F_O defect in melt-quenched amorphous InGaZnO<sub>4</sub> (quench rate: 3 K/ps), site-averaged | HSE06 (relaxed in HSE06) (remark: a learned potential made the glass; not checked against measurements) | reaction energy of filling the O vacancy (negative if favourable) (from ½F2, charge 0 when empty and +1 when filled, Fermi level at the conduction band minimum) -4.31 eV | reaction energy of filling the O vacancy (negative if favourable) (from ½F2, charge +2 when empty and +1 when filled, Fermi level at the conduction band minimum) -4.66 eV
O-site F in amorphous Ga-Zn mixed oxide ([Ga]:[Zn] = 1:1), Ga–O bond distances of 1.88, 1.88 and 1.97 Å at this oxygen site before the defect is introduced | HSE06 (relaxed in HSE06) (remark: a learned potential made the glass; not checked against measurements; one site in one model) | reaction energy of filling the O vacancy (negative if favourable) (from ½F2, charge 0 when empty and +1 when filled, Fermi level at the conduction band minimum) -3.72 eV | reaction energy of filling the O vacancy (negative if favourable) (from ½F2, charge +2 when empty and +1 when filled, Fermi level at the conduction band minimum) -4.77 eV
substitutional fluorine impurity (F_O) in amorphous In-Ga-Zn-O of composition In:Ga:Zn = 2:1:1, O site originally coordinated by Zn (1.97 Å) and three In (2.16, 2.18 and 2.26 Å) | DD-PBE0 (remark: a learned potential made the glass; not checked against measurements; one site in one model) | reaction energy of filling the O vacancy (negative if favourable) (from ½F2, charge 0 when empty and +1 when filled, Fermi level at the conduction band minimum) -4.50 eV | reaction energy of filling the O vacancy (negative if favourable) (from ½F2, charge +2 when empty and +1 when filled, Fermi level at the conduction band minimum) -4.93 eV
N on O's site in amorphous In-Ga oxide (In:Ga = 1:1), at an O site originally bonded to Ga at 2.02 Å, In at 2.09 Å, In at 2.17 Å, In at 2.33 Å | HISS (remark: a learned potential made the glass; not checked against measurements, and a related check on crystals missed; one site in one model) | reaction energy of filling the O vacancy (negative if favourable) (from ½N2, charge 0 when empty and -1 when filled, Fermi level at the conduction band minimum) -0.84 eV | reaction energy of filling the O vacancy (negative if favourable) (from ½N2, charge +2 when empty and -1 when filled, Fermi level at the conduction band minimum) -3.00 eV
F on O's site in amorphous In-Ga-Zn oxide (In:Ga:Zn = 1:3:6), mean over sites | r2SCAN (remark: a learned potential made the glass; not checked against measurements) | reaction energy of filling the O vacancy (negative if favourable) (from ½F2, charge 0 when empty and +1 when filled, Fermi level at the conduction band minimum) -4.53 eV | reaction energy of filling the O vacancy (negative if favourable) (from ½F2, charge +2 when empty and +1 when filled, Fermi level at the conduction band minimum) -4.52 eV
substitutional fluorine impurity (F_O) in amorphous In-Ga-Zn-O of composition In:Ga:Zn = 5:1:6, where the removed O had bonds to Zn (1.99 and 2.12 Å) and In (2.05 and 2.31 Å) | r2SCAN (remark: a learned potential made the glass; not checked against measurements; one site in one model) | reaction energy of filling the O vacancy (negative if favourable) (from ½F2, charge 0 when empty and +1 when filled, Fermi level at the conduction band minimum) -4.94 eV | reaction energy of filling the O vacancy (negative if favourable) (from ½F2, charge +2 when empty and +1 when filled, Fermi level at the conduction band minimum) -4.83 eV
amorphous In<sub>2</sub>O<sub>3</sub> with one O atom replaced by F, on a fourfold-coordinated O site with In neighbors at 2.12, 2.13, 2.26 and 2.36 Å in the defect-free host | HSE06 (relaxed in HSE06) (remark: a learned potential made the glass; not checked against measurements; one site in one model) | reaction energy of filling the O vacancy (negative if favourable) (from ½F2, charge 0 when empty and +1 when filled, Fermi level at the conduction band minimum) -4.63 eV | reaction energy of filling the O vacancy (negative if favourable) (from ½F2, charge +2 when empty and +1 when filled, Fermi level at the conduction band minimum) -4.22 eV
Cl on O's site in amorphous In-Zn oxide (In:Zn = 1:2), at an O site originally bonded to Zn at 1.92 Å, Zn at 1.99 Å, Zn at 2.08 Å, In at 2.10 Å | HSE06 (remark: a learned potential made the glass; not checked against measurements; one site in one model) | reaction energy of filling the O vacancy (negative if favourable) (from ½Cl2, charge 0 when empty and +1 when filled, Fermi level at the conduction band minimum) -1.37 eV | reaction energy of filling the O vacancy (negative if favourable) (from ½Cl2, charge +2 when empty and +1 when filled, Fermi level at the conduction band minimum) -1.05 eV
O-site F in amorphous In-Zn mixed oxide ([In]:[Zn] = 1:3), fourfold oxygen site, bonds of 2.08, 2.11 and 2.35 Å to In and 2.15 Å to Zn before defect formation | r2SCAN (remark: a learned potential made the glass; not checked against measurements; one site in one model) | reaction energy of filling the O vacancy (negative if favourable) (from ½F2, charge 0 when empty and +1 when filled, Fermi level at the conduction band minimum) -4.39 eV | reaction energy of filling the O vacancy (negative if favourable) (from ½F2, charge +2 when empty and +1 when filled, Fermi level at the conduction band minimum) -3.43 eV
N on O's site in amorphous In-Zn oxide (In:Zn = 5:1), at an O site originally bonded to Zn at 1.87 Å, Zn at 1.91 Å, In at 2.03 Å | HISS (remark: a learned potential made the glass; not checked against measurements, and a related check on crystals missed; one site in one model) | reaction energy of filling the O vacancy (negative if favourable) (from ½N2, charge 0 when empty and -1 when filled, Fermi level at the conduction band minimum) 1.15 eV | reaction energy of filling the O vacancy (negative if favourable) (from ½N2, charge +2 when empty and -1 when filled, Fermi level at the conduction band minimum) 0.91 eV
amorphous Ga<sub>2</sub>O<sub>3</sub> with one O atom replaced by N, Ga–O bond distances of 1.81, 1.87 and 1.92 Å at this oxygen site before the defect is introduced | r2SCAN (remark: a learned potential made the glass; not checked against measurements, and a related check on crystals missed; one site in one model) | reaction energy of filling the O vacancy (negative if favourable) (from ½N2, charge 0 when empty and -1 when filled, Fermi level at the conduction band minimum) -0.81 eV | reaction energy of filling the O vacancy (negative if favourable) (from ½N2, charge +2 when empty and -1 when filled, Fermi level at the conduction band minimum) -1.53 eV
O-site N in amorphous Ga-Zn mixed oxide ([Ga]:[Zn] = 1:5), O site originally coordinated by Ga (1.87 Å) and three Zn (2.02, 2.03 and 2.12 Å) | HSE06 (relaxed in HSE06) (remark: a learned potential made the glass; not checked against measurements, and a related check on crystals missed; one site in one model) | reaction energy of filling the O vacancy (negative if favourable) (from ½N2, charge 0 when empty and -1 when filled, Fermi level at the conduction band minimum) -0.28 eV | reaction energy of filling the O vacancy (negative if favourable) (from ½N2, charge +2 when empty and -1 when filled, Fermi level at the conduction band minimum) -0.40 eV
substitutional nitrogen impurity (N_O) in amorphous In-Ga-Zn-O of composition In:Ga:Zn = 1:3:2, O site with bonds of 1.85 Å to Ga, 2.06 and 2.12 Å to In and 2.47 Å to Zn before substitution | HSE06 (remark: a learned potential made the glass; not checked against measurements, and a related check on crystals missed; one site in one model) | reaction energy of filling the O vacancy (negative if favourable) (from ½N2, charge 0 when empty and -1 when filled, Fermi level at the conduction band minimum) 0.27 eV | reaction energy of filling the O vacancy (negative if favourable) (from ½N2, charge +2 when empty and -1 when filled, Fermi level at the conduction band minimum) -0.91 eV
F on O's site in amorphous In-Ga-Zn oxide (In:Ga:Zn = 3:2:1), at an O site originally bonded to Ga at 1.98 Å, Ga at 2.11 Å, In at 2.12 Å, In at 2.19 Å | DD-PBE0 (remark: a learned potential made the glass; not checked against measurements; one site in one model) | reaction energy of filling the O vacancy (negative if favourable) (from ½F2, charge 0 when empty and +1 when filled, Fermi level at the conduction band minimum) -3.95 eV | reaction energy of filling the O vacancy (negative if favourable) (from ½F2, charge +2 when empty and +1 when filled, Fermi level at the conduction band minimum) -4.78 eV
substitutional nitrogen impurity (N_O) in amorphous In-Ga-Zn-O of composition In:Ga:Zn = 3:1:2, In–O bond distances of 2.03, 2.05 and 2.08 Å at this oxygen site before the defect is introduced | HSE06 (relaxed in HSE06) (remark: a learned potential made the glass; not checked against measurements, and a related check on crystals missed; one site in one model) | reaction energy of filling the O vacancy (negative if favourable) (from ½N2, charge 0 when empty and -1 when filled, Fermi level at the conduction band minimum) 1.09 eV | reaction energy of filling the O vacancy (negative if favourable) (from ½N2, charge +2 when empty and -1 when filled, Fermi level at the conduction band minimum) 0.04 eV
N on O's site in amorphous Ga-Zn oxide (Ga:Zn = 2:1), at an O site originally bonded to Ga at 1.87 Å, Ga at 1.90 Å, Ga at 1.94 Å | HSE06 (remark: a learned potential made the glass; not checked against measurements, and a related check on crystals missed; one site in one model) | reaction energy of filling the O vacancy (negative if favourable) (from ½N2, charge 0 when empty and -1 when filled, Fermi level at the conduction band minimum) -1.43 eV | reaction energy of filling the O vacancy (negative if favourable) (from ½N2, charge +2 when empty and -1 when filled, Fermi level at the conduction band minimum) -2.75 eV
O-site Cl in amorphous In-Ga mixed oxide ([In]:[Ga] = 1:5), Ga–O bond distances of 1.87, 1.91 and 1.92 Å at this oxygen site before the defect is introduced | r2SCAN (remark: a learned potential made the glass; not checked against measurements; one site in one model) | reaction energy of filling the O vacancy (negative if favourable) (from ½Cl2, charge 0 when empty and +1 when filled, Fermi level at the conduction band minimum) -1.92 eV | reaction energy of filling the O vacancy (negative if favourable) (from ½Cl2, charge +2 when empty and +1 when filled, Fermi level at the conduction band minimum) -1.24 eV
O-site F in amorphous In-Ga mixed oxide ([In]:[Ga] = 1:2), O site originally coordinated by three Ga at 1.90, 1.90 and 1.97 Å and one In at 2.54 Å | HSE06 (remark: a learned potential made the glass; not checked against measurements; one site in one model) | reaction energy of filling the O vacancy (negative if favourable) (from ½F2, charge 0 when empty and +1 when filled, Fermi level at the conduction band minimum) -4.53 eV | reaction energy of filling the O vacancy (negative if favourable) (from ½F2, charge +2 when empty and +1 when filled, Fermi level at the conduction band minimum) -4.54 eV
F on O's site in amorphous In-Ga-Zn oxide (In:Ga:Zn = 4:1:1), mean over sites | HSE06 (relaxed in HSE06) (remark: a learned potential made the glass; not checked against measurements; the sites that gave a value needn't be typical) | reaction energy of filling the O vacancy (negative if favourable) (from ½F2, charge 0 when empty and +1 when filled, Fermi level at the conduction band minimum) -4.64 eV | reaction energy of filling the O vacancy (negative if favourable) (from ½F2, charge +2 when empty and +1 when filled, Fermi level at the conduction band minimum) -4.04 eV
substitutional chlorine impurity (Cl_O) in amorphous In-Ga-Zn-O of composition In:Ga:Zn = 1:2:1, site-averaged | DD-PBE0 (remark: a learned potential made the glass; not checked against measurements; the sites that gave a value needn't be typical) | reaction energy of filling the O vacancy (negative if favourable) (from ½Cl2, charge 0 when empty and +1 when filled, Fermi level at the conduction band minimum) -1.55 eV | reaction energy of filling the O vacancy (negative if favourable) (from ½Cl2, charge +2 when empty and +1 when filled, Fermi level at the conduction band minimum) -2.91 eV
substitutional nitrogen impurity (N_O) in amorphous In-Ga-Zn-O of composition In:Ga:Zn = 1:1:2, site-averaged | HSE06 (relaxed in HSE06) (remark: a learned potential made the glass; not checked against measurements, and a related check on crystals missed) | reaction energy of filling the O vacancy (negative if favourable) (from ½N2, charge 0 when empty and -1 when filled, Fermi level at the conduction band minimum) 0.24 eV | reaction energy of filling the O vacancy (negative if favourable) (from ½N2, charge +2 when empty and -1 when filled, Fermi level at the conduction band minimum) -0.29 eV